Simulation summary

Q: What does ωB97M-V//ωB97X-D3(BJ) give for the gas-phase dissociation SrMe2⁺ → SrMe + CH3⁺ (remark: not checked against measurements)?
A: The reaction energy for dissociation at 0 K is 5.16 eV.

Task: estimate the DFT (r2SCAN) result for an O atom (neighbours Ga at 1.97 Å (which has 3 O), In at 2.20 Å (5 O), In at 2.23 Å (4 O), In at 2.37 Å (6 O); 2.64 Å from the defect) at an O vacancy (charge +1; the missing O was bonded to 1 In, 1 Ga and 2 Zn; nearest metals Ga at 1.8 Å, Zn at 1.9 Å, In at 2.5 Å, Zn at 2.8 Å and Ga at 3.6 Å) in amorphous InGaZnO4 (cooled at 3 K/ps) (remark: a learned potential made the glass; it may ionize in a larger cell; this form is never the stable one in HSE06).
Answer: spin-up minus spin-down s-electron count in the atomic PAW sphere 0.010 electrons and p-electron spin moment of the atom within its PAW sphere 0.041 electrons

Q: What does transition-state theory on rev-vdW-DF2//r2SCAN+rVV10 give for the reaction SiMe3(NMe2) → SiMe3* + NMe2* (SiMe3(NMe2) = (dimethylamino)trimethylsilane) on a-Al₂O₃ (F coverage: 7.2 nm⁻²) (1.11 nm² surface unit cell, gas-phase pressure of 10 Pa) (remark: this method missed its lab check on sticking probabilities; one patch of a glass that a learned potential made; the slab has a lower form; with estimated vibrations)?
A: The log10 of the rate constant from the adsorbed state in s⁻¹ at 250 °C is -6.7.

Task: estimate the DLPNO-CCSD(T)/CBS//B3LYP-D4 plus ωB97M-V/SMD solvation result for cleavage of the Si–O bond in Si(CH₃)(OH)₂-OSiH₃, a molecular model of low-k organosilicate glass, by the HF₂⁻ ion in water (explicit solvation by 3 further H2O, 1 mol dm⁻³ etchant, by an associative mechanism) (remark: this method missed its lab check; the change with temperature is unreliable).
Answer: log10 of the reaction rate per bond in 1/s from the Eyring equation at 80 °C with 1 M etchant 1.3

Task: estimate the HSE06 ΔSCF on r2SCAN geometries result for a Zn atom (neighbours O at 1.96 and 1.96 Å; H at 1.62 and 1.72 Å; nearest metal Zn at 2.75 Å; 1.62 Å from the defect) at an O vacancy holding two H (charge 0; as two H on metals; the missing O was bonded to 4 Zn; nearest metals Zn at 1.7 Å, Zn at 1.8 Å, Zn at 2.8 Å, Zn at 2.9 Å and Zn at 3.7 Å) in amorphous oxide of Ga and Zn in the atomic ratio 1:5 (remark: not checked against measurements; a learned potential made the glass).
Answer: Zn 2p core-level binding energy shift relative to the Zn average in the defect-free film 0.57 eV

Q: What does harmonic transition-state theory on optB88-vdW//rev-vdW-DF2 give for the reaction cyclo[CCHCHCHCHCH]* → cyclo[CCCHCHCHCH]* + H* on Mo/N-terminated β-Mo2N(001) (remark: the same calculation in rev-vdW-DF2 missed its lab check on barriers)?
A: The log10 of the forward rate constant in s⁻¹ at 200 °C is 9.7, the log10 of the forward rate constant in s⁻¹ at 300 °C is 10.3, the log10 of the forward rate constant in s⁻¹ at 400 °C is 10.8 and the lg(k_rev/s⁻¹) at 300 °C, site-normalised, unit coverages is 8.3.

Task: estimate the rev-vdW-DF2//r2SCAN+rVV10 result for atomic O adsorbed on bare tetragonal SrTiO3(001), SrO-ended (areal density of adsorbates: 0.83 nm⁻²) (remark: not checked against measurements; the real surface's reconstruction is left out).
Answer: adsorbate binding energy E_b (more negative = stronger binding) -3.33 eV and adsorption energy with respect to 1/2 O₂(g) -0.25 eV

Task: estimate the r2SCAN ΔSCF on r2SCAN+rVV10 geometries result for a surface O atom (bonded to 2 Hf, and to Hf of the adsorbate; 0.1 Å below the adsorbate-free surface's top heavy atom) beside reacted Hf(NMe2)4 (turned into C8H25HfN4 (with H from the slab, on Hf and O)) on OH-terminated m-HfO₂(001) (7.6 bridging OH nm⁻²) (adsorbed at an areal density of 0.95/nm²) (remark: its lab check passed, but had no case like this; other products may be lower).
Answer: O 1s core ionization energy (relative to the vacuum level of the surface with no adsorbate, calibrated using one experimental peak) 535.08 eV, ΔBE(O 1s) vs. the substrate peak -0.22 eV, O 1s initial-state shift vs. the substrate line -0.22 eV and final-state term of ΔE_B(O 1s) relative to the substrate peak 0.00 eV

Task: estimate the transition-state theory on optB88-vdW//r2SCAN+rVV10 result for the reaction N-[C3H7Cl2Si]* + Ru(EtCp)2 → N-Ru(EtCp)* + [C3H7Cl2Si]EtCp (Ru(EtCp)2 = bis(ethylcyclopentadienyl)ruthenium) at a full inhibitor layer of trichloro(propyl)silane (bound by Si(nPr)Cl3 + H* → SiC3H7Cl2* + HCl; 2.6 per nm²), less one molecule per cell, on a-Si₃N₄ with 4.3 NH₂/nm² and 4.3 NH/nm² (1.16 nm² surface unit cell, gas-phase pressure of 10 Pa) (remark: not checked against measurements; a spectator ligand has slipped on or left its metal; from a constrained structure, not a true saddle; its edge-sharing tetrahedra may be unusually reactive; one patch of a glass that a learned potential made; the separated products may be too high; the slab has a lower form; with estimated vibrations).
Answer: log10 of the net rate per site in s⁻¹ at 150 °C, for this reaction in the absence of competing ones -33.0, log10 of the net rate per site in s⁻¹ at 250 °C, for this reaction in the absence of competing ones -26.9 and log10 of the net rate per site in s⁻¹ at 350 °C, for this reaction in the absence of competing ones -22.8

Q: What does RPBE//rev-vdW-DF2 give for the reaction RuO3* → RuO2* + O* on Ru(0001) precovered with 5.9 I per nm² (1.02 nm² cell) (remark: the saddle has no imaginary mode on a rigid slab)?
A: The activation energy (E_a) relative to the adsorbed reactant state is 0.19 eV, the reverse barrier height, E_b,rev, from products at infinite separation on the surface is 1.13 eV and the transition-state energy relative to that on the clean surface, both referenced to the gas phase is 2.08 eV.

Q: What does r2SCAN on r2SCAN+rVV10 geometries give for an F atom (in F2N; bonded to N; accepting an H bond from O) of reacted NF3 (split into F2N (on Ti) and F (on Ti)) on (111) surface of TiN with a full oxygen overlayer where the next nitrogen layer would lie and hydrogen on every third oxygen atom (adsorbed at an areal density of 1.08/nm²) (remark: an idealized termination; other products may be lower)?
A: The ground-state Bader charge of F is -0.37 e, the QTAIM charge of F in the presence of the core hole, including the hole's charge is 0.11 e and the change in adsorbate Bader electron population from the ground state to the core-hole state (overestimates electron transfer) is 0.70.

Q: What does r2SCAN on r2SCAN+rVV10 geometries give for a surface Cu atom (bonded to 9 Cu, and to N of the adsorbate; 0.1 Å above the adsorbate-free surface's top heavy atom; one of 3 alike) beside adsorbed atomic N on clean (111) surface of copper (adsorbed at an areal density of 1.14/nm²)?
A: The ground-state Bader charge of Cu is 0.22 e and the QTAIM charge of Cu in the presence of the core hole, including the hole's charge is 0.67 e.